First-principles data

| formula | space group | system | theory | me* [mₑ] |
|---|---|---|---|---|
| Na2O (disodium oxide) | #225 | -1% uniaxial strain along [001] | LAK | 0.37 |
| zinc-blende SiGe | - | - | BLYP | 0.14 |